DFT (PBEsol) predicts that w-AlN:Y with Y at 33.3% of cation sites ((0001) film at +2% biaxial strain, one quasi-random Al32Y16N48 cell, lowest unconstrained path found for polarization reversal in 48 formula units) (remark: not checked against measurements) has a polarization switching barrier of 36.4 meV per formula unit.
r²SCAN+rVV10 predicts that Pca2_1 ZrO2 with 12.5 cat.% Al clustered on adjacent cation sites and compensating V_O on 3.12% of O sites (stress-free, Zr28Al4O62 cell, uniform polarization reversal with the polar and spacer layers swapping roles) (remark: not checked against measurements) has a polarization switching barrier of 32.9 meV per formula unit, an energy difference between the reversed and initial states at fixed dopant positions of 27.3 meV per formula unit and a ½ΔP on switching, c-axis component of 42.1 μC/cm².